Q: What does r2SCAN give for thorium solute at the Σ7 CSL symmetric tilt boundary (321)[-111] in fcc iridium (substituting on the most compressed Ir site, one solute atom per 0.83 nm²) (remark: this method missed its lab check)?
A: The segregation energy from a substitutional site in bulk Ir (negative if bound) is -0.01 eV.